- monoclinic Ge2HfCl7F (Cm): DFT (LDA) (remark: doubtful) hole effective mass m_h* harmonically averaged over directions 2.307 m₀